With r²SCAN, we obtain for NaGe₂N₃ (Cmc2₁, orthorhombic) an electronic permittivity by r2SCAN of 4.67.

With r²SCAN, we obtain for AlTaO4 (C2/m) an electronic permittivity by r2SCAN of 3.65.

Calculations on CaBiO3 (P21/c) with r²SCAN yield an electronic permittivity by r2SCAN of 6.30.

Calculations on Lu2Zr2O7 (C2/m) with r²SCAN yield an electronic permittivity by r2SCAN of 3.60.

Calculations on ordered Zr₀.₅Ti₀.₅O₂ (P2₁2₁2, orthorhombic) with r²SCAN yield an electronic permittivity by r2SCAN of 5.65.

With r²SCAN, we obtain for Cu₂CdSiTe₂S₂ (C2, monoclinic) an electronic permittivity by r2SCAN of 8.74.

With r²SCAN, we obtain for SrZnO₂ (Pnma, orthorhombic) an electronic permittivity by r2SCAN of 3.88.

Calculations on Mg₄TeSe₂S (P-4m2, tetragonal) with r²SCAN yield an electronic permittivity by r2SCAN of 4.38.

With r²SCAN, we obtain for scheelite-type NaNdW₂O₈ (I-4, tetragonal) an electronic permittivity by r2SCAN of 3.67.

Calculations on Mg₂GaSbN₄ (Pmn2₁, orthorhombic) with r²SCAN yield an electronic permittivity by r2SCAN of 5.12.

With r²SCAN, we obtain for Tm₃Sc₂Al₃O₁₂ garnet an electronic permittivity by r2SCAN of 3.65.

With r²SCAN, we obtain for AgCuZnSiTe₄ (I-4, tetragonal) an electronic permittivity by r2SCAN of 10.72.

Calculations on half-Heusler TiPdSn (F-43m, cubic) with r²SCAN yield an electronic permittivity by r2SCAN of 21.70.

Calculations on ScInS₃ (I4₁/amd, tetragonal) with r²SCAN yield an electronic permittivity by r2SCAN of 6.34.

Calculations on AgZnInSe3 (I-42d) with r²SCAN yield an electronic permittivity by r2SCAN of 7.64.

Calculations on Ga₂Si₂O₇ (C2/c, monoclinic) with r²SCAN yield an electronic permittivity by r2SCAN of 3.00.

With r²SCAN, we obtain for ZnSnAsP (I2₁2₁2₁, orthorhombic) an electronic permittivity by r2SCAN of 11.94.

With r²SCAN, we obtain for ordered Mg₀.₇₅Zn₀.₂₅Se (P-43m, cubic) an electronic permittivity by r2SCAN of 4.70.

With r²SCAN, we obtain for Li₃SbO₄ (P2/c, monoclinic) an electronic permittivity by r2SCAN of 3.28.

Calculations on CaScO(BO₃) (Pnma, orthorhombic) with r²SCAN yield an electronic permittivity by r2SCAN of 3.35.

Calculations on Bi₄GeTe₇ (P-3m1, trigonal) with r²SCAN yield an electronic permittivity by r2SCAN of 27.22.

With r²SCAN, we obtain for Cu₂HgSiS₄ (Pmn2₁, orthorhombic) an electronic permittivity by r2SCAN of 8.07.

With r²SCAN, we obtain for beta-Ge3N4 (P63/m) an electronic permittivity by r2SCAN of 4.80.

Calculations on ordered Mg₀.₈Zn₀.₂O (C2/m, monoclinic) with r²SCAN yield an electronic permittivity by r2SCAN of 3.28.